Calculated properties

We ran RPBE//rev-vdW-DF2 on TiF4 on Si-terminated C54 TiSi2(111) with preadsorbed CH3 (8.8 nm⁻²) (surface cell area 1.36 nm²) (remark: the same calculation in rev-vdW-DF2 missed its lab check on clean surfaces; the surface itself rearranges; may include a further rebuilding of the surface) and found that its adsorption energy (negative values indicate binding) is 0.08 eV and its adsorption energy relative to that on the clean surface (positive = destabilized) is -0.02 eV.
When adsorbed H2 on Ru(10-15) bearing 1.8 preadsorbed 2,3-dimethylbutadiene (dmbd) molecules per nm² (1.69 nm² cell, dmbd: 2,3-dimethylbutadiene) is calculated with rev-vdW-DF2 (remark: this method missed its lab check on clean surfaces; an adsorbed state may be short-lived; it may split as it lands), the adsorption energy (negative values indicate binding) is -0.55 eV.
When BH3 adsorbed on Mo(110) with a precoverage of 4.5 N(CH3)2 nm⁻² (surface cell area 1.12 nm²) is calculated with optB88-vdW//rev-vdW-DF2 (remark: the same calculation in rev-vdW-DF2 missed its lab check on clean surfaces; the layer rearranges into a higher form than its reference, and a lower one may exist), the adsorption energy (negative values indicate binding) is -2.21 eV and the adsorption energy relative to that on the clean surface (positive = destabilized) is 0.60 eV.
When H2* on Si-terminated tetragonal WSi2(112) with Cl* preadsorbed at 9.6 nm⁻² (surface cell area 1.24 nm²) is calculated with RPBE//rev-vdW-DF2 (remark: the same calculation in rev-vdW-DF2 missed its lab check on clean surfaces; a stray imaginary mode, so a lower structure may lie near; the surface itself rearranges; the layer rearranges into a lower form than its reference; the search may have missed a lower arrangement of the layer; may include a further rebuilding of the surface), the adsorption energy (negative values indicate binding) is 0.01 eV and the adsorption energy relative to that on the clean surface (positive = destabilized) is -0.01 eV.
When NH adsorbed on the clean m-HfO2(-111) surface (coverage 0.76 × 10¹⁴ cm⁻², molecular state) is calculated with HSE06-D3//r2SCAN+rVV10 (remark: not checked against measurements), the E_ads (negative for stable adsorption) is -2.41 eV.
When aniline adsorbed on Si(111), with one F on each top Si atom (coverage 0.87 × 10¹⁴ cm⁻², molecular state) is calculated with HSE06-D3//r2SCAN+rVV10 (remark: not checked against measurements; the gap nearly closes, so it's sensitive to the cell and method; an idealized termination), the E_ads (negative for stable adsorption) is -0.38 eV.
When the CH2CCHCCH adsorbate on Ir(100) is calculated with RPBE//rev-vdW-DF2 (remark: the same calculation in rev-vdW-DF2 missed its lab check), the adsorption energy (negative values indicate binding) is -4.24 eV and the energy of formation from CH4(g) and H2(g) is 5.41 eV.
We ran RPBE//rev-vdW-DF2 on adsorbed CH3OH on Rh(111) with preadsorbed F at 9.9 atoms/nm² (surface cell area 1.01 nm²) (remark: the same calculation in rev-vdW-DF2 missed its lab check on clean surfaces) and found that its adsorption energy (negative values indicate binding) is -0.77 eV and its adsorption energy relative to that on the clean surface (positive = destabilized) is -0.74 eV.
When N2 adsorbed on Ge(100)-(2×1), with one OH and one H on each dimer, and every OH on the same side of the row (coverage 0.78 per nm², intact) is calculated with RPBE-D3//r2SCAN+rVV10 (remark: not checked against measurements), the E_ads (negative for stable adsorption) is -0.14 eV.
When atomically adsorbed chlorine on I-covered Al3Ta(110) (Al-terminated, initial I coverage 2.9 per nm²) (surface cell area 1.4 nm²) is calculated with rev-vdW-DF2 (remark: this method missed its lab check on clean surfaces), the adsorption energy (negative values indicate binding) is -3.69 eV and the adsorption energy relative to that on the clean surface (positive = destabilized) is 0.21 eV.
When O2 on Al-terminated Ni2Al3(10-11) is calculated with rev-vdW-DF2 (remark: this method missed its lab check; some starts fell apart, so it may be short-lived), the adsorption energy (negative values indicate binding) is -3.95 eV and the energy of formation from H2O(g) and H2(g) is 0.90 eV.
When Ti(OiPr)4 adsorbed on fluorinated bixbyite In2O3(111), with 3.4 bridging F per nm² (coverage 0.56 × 10¹⁴ cm⁻², molecular state) is calculated with HSE06-D3//r2SCAN+rVV10 (remark: not checked against measurements; a bond of the surface opens), the E_ads (negative for stable adsorption) is -2.85 eV.
We ran r2SCAN+rVV10 on N2H4 adsorbed on fluorinated bixbyite Y2O3(111) with 3.1 bridging F per nm² (coverage 0.52 × 10¹⁴ cm⁻², molecular state) (remark: not checked against measurements) and found that its E_ads (negative for stable adsorption) is -1.42 eV.
When atomic Br adsorbed on Si-terminated Mo3Si(110) precovered with 17.7 Si per nm² (1.35 nm² cell) is calculated with RPBE//rev-vdW-DF2 (remark: the same calculation in rev-vdW-DF2 missed its lab check on clean surfaces; the search may have missed a lower arrangement of the layer), the adsorption energy (negative values indicate binding) is -2.71 eV and the adsorption energy relative to that on the clean surface (positive = destabilized) is -0.27 eV.
When Ni(CH2CHCH2)2 adsorbed on Si-terminated NiSi2(111) precovered with 7.8 H per nm² (1.15 nm² cell) is calculated with RPBE//rev-vdW-DF2 (remark: the same calculation in rev-vdW-DF2 missed its lab check on clean surfaces; the layer rearranges into a higher form than its reference, and a lower one may exist), the adsorption energy (negative values indicate binding) is 0.04 eV and the adsorption energy relative to that on the clean surface (positive = destabilized) is 1.56 eV.
When adsorbed AlCl3 on IrAl(110) (mixed Al/Ir termination, 15.6 Ir/nm² preadsorbed) (surface cell area 1.02 nm²) is calculated with RPBE//rev-vdW-DF2 (remark: the same calculation in rev-vdW-DF2 missed its lab check on clean surfaces; an adsorbed state may be short-lived), the adsorption energy (negative values indicate binding) is -1.03 eV and the adsorption energy relative to that on the clean surface (positive = destabilized) is 0.05 eV.